First-principles data

hybrid DFT (HSE06) gives Mg4Rh7P6 (Im-3m, No. 229) (crystal structure from r2SCAN) a Sharvin conductance per unit area through the (001) plane of 0.220 ×10¹⁵ S/m², a Sharvin conductance per unit area through the (110) plane of 0.240 ×10¹⁵ S/m² and a Sharvin conductance per unit area through the (111) plane of 0.253 ×10¹⁵ S/m².
hybrid DFT (HSE06) gives SrNi5P3 (Cmcm) (r2SCAN structure, axes a < c < b) a Sharvin conductance per unit area through the (001) plane of 0.303 ×10¹⁵ S/m², a Sharvin conductance per unit area through the (100) plane of 0.394 ×10¹⁵ S/m², a Sharvin conductance per unit area through the (010) plane of 0.251 ×10¹⁵ S/m², a Sharvin conductance per unit area through the (110) plane of 0.389 ×10¹⁵ S/m², a Sharvin conductance per unit area through the (101) plane of 0.399 ×10¹⁵ S/m² and a Sharvin conductance per unit area through the (011) plane of 0.291 ×10¹⁵ S/m².
r2SCAN + spin-orbit coupling predicts that SrCu2Ga (R-3m, No. 166) (crystal structure from r2SCAN) has a Sharvin conductance per unit area through the (0001) plane of 0.234 ×10¹⁵ S/m², a Sharvin conductance per unit area through the (10-10) plane of 0.738 ×10¹⁵ S/m², a Sharvin conductance per unit area through the (11-20) plane of 0.725 ×10¹⁵ S/m² and a Sharvin conductance per unit area through the (10-11) plane of 0.721 ×10¹⁵ S/m².
hybrid DFT (HSE06) predicts that ZrSi2-type LuGe2 (remark: not checked against measurements) has a Sharvin conductance per unit area through the (001) plane of 0.718 ×10¹⁵ S/m², a Sharvin conductance per unit area through the (100) plane of 0.610 ×10¹⁵ S/m², a Sharvin conductance per unit area through the (010) plane of 0.387 ×10¹⁵ S/m², a Sharvin conductance per unit area through the (110) plane of 0.603 ×10¹⁵ S/m², a Sharvin conductance per unit area through the (101) plane of 0.642 ×10¹⁵ S/m² and a Sharvin conductance per unit area through the (011) plane of 0.708 ×10¹⁵ S/m².
DFT (PBEsol) predicts that La4As3 (I-43d, No. 220) (crystal structure from r2SCAN) (remark: without dispersion, so weakly bound layers or chains may lie too far apart) has a Sharvin conductance per unit area through the (001) plane of 0.326 ×10¹⁵ S/m², a Sharvin conductance per unit area through the (110) plane of 0.319 ×10¹⁵ S/m² and a Sharvin conductance per unit area through the (111) plane of 0.321 ×10¹⁵ S/m².
DFT (PBEsol) gives Lu4PdGa12 (Im-3m, No. 229) (crystal structure from r2SCAN) a Sharvin conductance per unit area through the (001) plane of 0.255 ×10¹⁵ S/m², a Sharvin conductance per unit area through the (110) plane of 0.253 ×10¹⁵ S/m² and a Sharvin conductance per unit area through the (111) plane of 0.257 ×10¹⁵ S/m².
DFT (PBEsol) predicts that Ta3Ni2Si (Fd-3m, No. 227) (crystal structure from r2SCAN) has a Sharvin conductance per unit area through the (001) plane of 0.275 ×10¹⁵ S/m², a Sharvin conductance per unit area through the (110) plane of 0.286 ×10¹⁵ S/m² and a Sharvin conductance per unit area through the (111) plane of 0.291 ×10¹⁵ S/m².
hybrid DFT (HSE06) predicts that B2 ScCu (remark: not checked against measurements) has a Sharvin conductance per unit area through the (001) plane of 0.753 ×10¹⁵ S/m², a Sharvin conductance per unit area through the (110) plane of 0.841 ×10¹⁵ S/m², a Sharvin conductance per unit area through the (111) plane of 0.874 ×10¹⁵ S/m² and a ⟨G/A⟩ in the ballistic limit, averaged over all plane normals of 0.833 ×10¹⁵ S/m².